At the rev-vdW-DF2 level, cyclo[CCHCH<sub>2</sub>CHCHCHCHCH] adsorbed on an Al/Cu-terminated θ-CuAl<sub>2</sub>(101) slab (remark: this method missed its lab check) shows a formation energy (against CH4(g) and H2(g)) of 8.93 eV.
According to spin-polarized r2SCAN+rVV10 on geometries relaxed without spin, the short-circuited Rh/KNbO<sub>3</sub>/Rh heterostructure (tetragonal P4mm film, all layers (001)-oriented) (16 cation planes, NbO<sub>2</sub>/KO terminated (bottom/top), fcc Rh electrodes strained to the film, abrupt monodomain model, P pointing toward the top interface) (remark: the same calculation in HSE06 missed its lab check; sensitive to the k-mesh; a band edge is near the Fermi level in r2SCAN+rVV10, so carriers may spill into the film) has an electron barrier (interface that the polarization points away from) of 0.17 eV, an electron barrier (interface that the polarization points toward) of 0.03 eV, a hole barrier (interface that the polarization points away from) of 1.81 eV and a hole barrier (interface that the polarization points toward) of 1.95 eV.
At the HSE06 ΔSCF on r2SCAN+rVV10 geometries level, a Cl atom (bonded to In; accepting 2 H bonds from O) of intact adsorbed InMe2Cl on hydroxylated α-cristobalite SiO<sub>2</sub>(101) (single silanols, 4.9 OH/nm²) (adsorption density 0.61 nm⁻²) (remark: not checked against measurements) shows a core-level Cl 2p3/2 binding-energy shift (relative to Cl bonded to In in gaseous InMe2Cl) of -0.19 eV.
According to BEEF-vdW on rev-vdW-DF2 geometries, an ordered monolayer of the carboxylic acid C3H6O2 (R-COOH → RCOO* + H*, R = ethyl, H* on a surface anion) on clean GaN(10-10) surface (3.04 molecules/nm², 1 per cell) (remark: this kind of calculation missed its lab check; such changes were mostly too negative) has a change in work function on coating (the step in the vacuum level, with no band bending) of -1.49 eV.
According to r²SCAN, an In atom (neighbours O at 2.10, 2.13, 2.16, 2.21, 2.23 and 2.36 Å; nearest metal Ga at 3.03 Å; 4.51 Å from the defect) at an O vacancy with one H 3.0 Å away (charge 0; as H on metal; the missing O was bonded to 2 Ga and 1 Zn; the metals nearest to the vacant site are Zn at 2.1 Å, In at 2.1 Å, In at 2.5 Å, Ga at 3.2 Å and Ga at 3.6 Å) in amorphous In-Ga-Zn oxide (In:Ga:Zn = 2:3:1) (remark: a learned potential made the glass; this form is never the stable one in HSE06) has a net s spin on the atom (in its PAW sphere) of 0.003 electrons, a net p spin on the atom (in its PAW sphere) of 0.001 electrons and a net d spin on the atom (in its PAW sphere) of 0.000 electrons.
At the r2SCAN on HSE06 geometries level, F on O's site next to F on O's site in α-quartz GeO2 (space group P3121) (charge -1, spin 1/2, about C1 symmetry) (remark: this charge is never the stable one) shows a net spin on all the F atoms of 0.05 electrons, a net spin on all the Ge atoms of 0.61 electrons and a net spin on all the O atoms of 0.33 electrons.
At the HISS level, Cl on C's site next to a vacancy of Si in 4H-SiC (space group P63mc) (on the hexagonal site of C and the quasi-cubic site of Si, net spin 1 μB at charge 0 and 0 μB at charge -1) (remark: such values missed their lab check) shows a relaxation energy (charge 0, from the geometry of charge -1) of 0.46 eV, a Huang Rhys factor (charge 0, from the geometry of charge -1) of 6.3, an effective phonon energy (charge 0, along the 0/-1 configuration coordinate) of 66 meV, a relaxation energy (charge -1, from the geometry of charge 0) of 0.47 eV, a Huang Rhys factor (charge -1, from the geometry of charge 0) of 6.3 and an effective phonon energy (charge -1, along the 0/-1 configuration coordinate) of 69 meV.
At the PW6B95-D3(BJ)//ωB97X-D3(BJ) level, the gas-phase ligand-exchange reaction TaHF<sub>4</sub> + SiH<sub>4</sub> → TaH<sub>2</sub>F<sub>3</sub> + SiH<sub>3</sub>F (remark: not checked against measurements) shows a reaction enthalpy at 298 K of 62.3 kJ/mol.